{"compound": "MnO (manganese monoxide)", "space_group": "Pa-3, no. 205", "system": "transition: Néel", "method": "PBE+U linear response, mean field", "mean-field Néel temperature T_N from linear-response theory [K]": 806}
{"compound": "KFeS2 (potassium dithioferrate)", "space_group": "I-42d, no. 122", "method": "r2SCAN linear response, mean field", "mean-field Néel temperature T_N from linear-response theory [K]": 1560}
{"compound": "TcCsP", "space_group": "P4/nmm, no. 129", "method": "r2SCAN linear response, mean field", "mean-field Néel temperature T_N from linear-response theory [K]": 171}
{"compound": "FeKSe2", "space_group": "C2/c, no. 15", "system": "transition: Néel", "method": "r2SCAN linear response, mean field", "mean-field Néel temperature T_N from linear-response theory [K]": 1737}
{"compound": "CrNdOS", "space_group": "P4/nmm, no. 129", "method": "r2SCAN linear response, mean field", "mean-field Néel temperature T_N from linear-response theory [K]": 1838}
{"compound": "CoKO2", "space_group": "I-42d, no. 122", "method": "r2SCAN linear response, mean field", "mean-field Néel temperature T_N from linear-response theory [K]": 845}
{"compound": "ZnFeCsP2", "space_group": "I-4m2, no. 119", "method": "r2SCAN linear response, mean field", "mean-field Néel temperature T_N from linear-response theory [K]": 1449}
{"compound": "rhombohedral BiFeO3", "space_group": "R3c", "method": "r2SCAN linear response, mean field", "mean-field Néel temperature T_N from linear-response theory [K]": 902}
{"compound": "AlMnLiSb2", "space_group": "P-4m2, no. 115", "method": "r2SCAN linear response, mean field", "mean-field Néel temperature T_N from linear-response theory [K]": 589}
{"compound": "SrCuO2", "space_group": "Cmcm", "system": "transition: Néel", "method": "r2SCAN linear response, mean field", "mean-field Néel temperature T_N from linear-response theory [K]": 483}
{"compound": "RbFeF4", "space_group": "P4/mmm", "method": "r2SCAN linear response, mean field", "mean-field Néel temperature T_N from linear-response theory [K]": 538}
{"compound": "Ba3FeSbO7", "space_group": "I4mm", "method": "r2SCAN linear response, mean field", "mean-field Néel temperature T_N from linear-response theory [K]": 676}
{"compound": "Os2BaO6", "space_group": "Fm-3m, no. 225", "method": "r2SCAN linear response, mean field", "mean-field Néel temperature T_N from linear-response theory [K]": 1006}
{"compound": "rock-salt CoO", "space_group": "Fm-3m", "method": "r2SCAN linear response, mean field", "mean-field Néel temperature T_N from linear-response theory [K]": 504}
{"compound": "Ba2Fe2O5 (dibarium ferrite)", "space_group": "Pmma, no. 51", "system": "transition: Néel", "method": "r2SCAN linear response, mean field", "mean-field Néel temperature T_N from linear-response theory [K]": 1164}
{"compound": "ZnCuO2", "space_group": "Pmma, no. 51", "method": "r2SCAN linear response, mean field", "mean-field Néel temperature T_N from linear-response theory [K]": 456}
{"compound": "Cu2PbSr2O5", "space_group": "Cm, no. 8", "method": "r2SCAN linear response, mean field", "mean-field Néel temperature T_N from linear-response theory [K]": 412}
{"compound": "Ba2SmFe3O8", "space_group": "P4/mmm", "method": "r2SCAN linear response, mean field", "mean-field Néel temperature T_N from linear-response theory [K]": 1018}
{"compound": "Fe2CaS4", "space_group": "P4/nbm, no. 125", "method": "r2SCAN linear response, mean field", "mean-field Néel temperature T_N from linear-response theory [K]": 1808}
{"compound": "CrFe2O3F3", "space_group": "R-3, no. 148", "system": "transition: Néel", "method": "r2SCAN+U linear response", "mean-field Néel temperature T_N from linear-response theory [K]": 634, "Weiss constant θ from linear-response J_ij [K]": -550, "magnon band width W_mag (linear-response method) [meV]": 96}
{"compound": "ZnMnBaP2", "space_group": "I-4m2, no. 119", "method": "r2SCAN linear response, mean field", "mean-field Néel temperature T_N from linear-response theory [K]": 745}
{"compound": "IrFe", "space_group": "Pm-3m, no. 221", "system": "transition: Néel", "method": "PBE linear response, mean field", "mean-field Néel temperature T_N from linear-response theory [K]": 1003}
{"compound": "MnLuRbSe3", "space_group": "Cmcm, no. 63", "method": "r2SCAN linear response, mean field", "mean-field Néel temperature T_N from linear-response theory [K]": 265}
{"compound": "ReVCl6", "space_group": "R3, no. 146", "system": "transition: Néel", "method": "PBE+U linear response, mean field", "mean-field Néel temperature T_N from linear-response theory [K]": 360}